Computed values

Crystal & Symmetry & Case & Functional & Remark & Result \\
\hline
FePtNi₄ & #12 & [001]–[010] shear strain: +3.6% & PET-OMat-S (machine-learned potential) & - & energy relative to the unstrained cell 6.226 meV/atom; shear stress 4.693 GPa \\
lanthanum cobalt oxide & #167 & ε_biax = -1% in the (0001) plane & DFT-r2SCAN & - & energy relative to the unstrained cell 2.770 meV/atom; mean in-plane stress, positive in tension -3.783 GPa \\
LiTlTiF₆ & #149 & ε_biax = +1.5% in the (0001) plane & SevenNet-0 (machine-learned potential) & - & energy relative to the unstrained cell 1.069 meV/atom; mean in-plane stress, positive in tension 0.668 GPa \\
C₆H₁₁NO₅ & #1 & uniaxial strain ∥ [010]: +1.5%, transverse dimensions constant & r²SCAN+D3(BJ) & - & energy relative to the unstrained cell 0.287 meV/atom; uniaxial stress, positive in tension 0.711 GPa \\
AgPtCuAl₅ & #99 & uniaxial strain ∥ [001]: +1.5%, transverse dimensions constant & EAM (force field) & doubtful: it relaxed to a cell whose proportions differ from the given one's by over 8% & energy relative to the unstrained cell 1.075 meV/atom; uniaxial stress, positive in tension 1.422 GPa \\
C₄H₉NO₂Se & #2 & +0.5% axial strain in the [010] direction & rVV10 & - & energy relative to the unstrained cell -0.030 meV/atom; uniaxial stress, positive in tension 0.212 GPa \\
HfTiS3Se & Cm & +1.8% shear strain between [001] and [010] & PET-MAD-S 1.6+D3(BJ) (machine-learned potential) & - & energy relative to the unstrained cell 1.062 meV/atom; shear stress 0.916 GPa \\
In₄Ga₂P₅As & #156 & +1.5% axial strain in the [11̄00] direction & GFN1-xTB (tight binding) & - & energy relative to the unstrained cell 1.267 meV/atom; uniaxial stress, positive in tension 1.103 GPa \\
Ag5BiO5 & C2/m & +1.6% biaxial strain in the (001) plane, other dimensions held & MACE-MPA-0 (machine-learned potential) & - & energy relative to the unstrained cell 3.203 meV/atom; mean in-plane stress, positive in tension 1.964 GPa \\
NbV2Si & Ama2 & +1% biaxial strain in the (100) plane & PET-MAD-S 1.6 (machine-learned potential) & - & energy relative to the unstrained cell 2.393 meV/atom; mean in-plane stress, positive in tension 2.719 GPa \\
Li₄Ba₂SrCaP₄ & #12 & +0.75% axial strain in the [100] direction & PET-OMat-S (machine-learned potential) & - & energy relative to the unstrained cell 0.205 meV/atom; uniaxial stress, positive in tension 0.386 GPa \\
Ga₄In₃P₅As₂ & #160 & ε_biax = +1.5% in the (0001) plane & DFT-PBEsol & - & energy relative to the unstrained cell 4.518 meV/atom; mean in-plane stress, positive in tension 2.123 GPa \\
Pd₂As & #36 & ε_biax = -1.2% in the (001) plane & PET-MAD-S 1.6 (machine-learned potential) & - & energy relative to the unstrained cell 1.604 meV/atom; mean in-plane stress, positive in tension -1.431 GPa \\
In₃Al₂Sb₃As₂ & #8 & ε_biax = -2% in the (001) plane & DFT-PBEsol & - & energy relative to the unstrained cell 6.609 meV/atom; mean in-plane stress, positive in tension -1.816 GPa \\
Si₈C₂SnGe₅ & #42 & [100]–[010] shear strain: +1.5% & PET-OMat-S (machine-learned potential) & - & energy relative to the unstrained cell 0.606 meV/atom; shear stress 0.629 GPa \\
YLu₂TaO₇ & #63 & (001) plane strained biaxially by +2.25%, remaining dimensions unchanged & SevenNet-0 (machine-learned potential) & - & energy relative to the unstrained cell 14.23 meV/atom; mean in-plane stress, positive in tension 7.432 GPa \\
TiW2NiSi4 & Pm & +2.4% uniaxial strain along [010] & PET-OMat-S (machine-learned potential) & doubtful: it relaxed to a cell whose proportions differ from the given one's by over 8% & energy relative to the unstrained cell 3.442 meV/atom; uniaxial stress, positive in tension 3.590 GPa \\
β-berlinite (aluminum orthophosphate) & - & (0001) plane strained biaxially by +2%, remaining dimensions unchanged & DFT-r2SCAN & - & energy relative to the unstrained cell 8.249 meV/atom; mean in-plane stress, positive in tension 4.995 GPa \\
Mg₂SeS & #115 & -3% axial strain in the [100] direction & DFT (LDA) & - & energy relative to the unstrained cell 3.628 meV/atom; uniaxial stress, positive in tension -1.627 GPa \\
ZrSnTe₄ & #36 & +0.75% axial strain in the [010] direction & r²SCAN+D3(BJ) & - & energy relative to the unstrained cell 0.113 meV/atom; uniaxial stress, positive in tension 0.173 GPa \\
SBN50 & #10 & ε_biax = -1.2% in the (100) plane & DFT-PBEsol & - & energy relative to the unstrained cell 2.162 meV/atom; mean in-plane stress, positive in tension -2.040 GPa \\
scheelite-type lutetium vanadate & #88 & ε_biax = -3.6% in the (110) plane & DFT-r2SCAN & - & energy relative to the unstrained cell 22.42 meV/atom; mean in-plane stress, positive in tension -7.700 GPa \\
Pb₂CoTeO₆ & #148 & +3.6% axial strain in the [0001] direction & PET-OMat-S (machine-learned potential) & - & energy relative to the unstrained cell 7.202 meV/atom; uniaxial stress, positive in tension 4.383 GPa \\
Mn₃CoNi₄ & #123 & ε_biax = -3% in the (001) plane & MEAM (force field) & - & energy relative to the unstrained cell 14.28 meV/atom; mean in-plane stress, positive in tension -6.977 GPa \\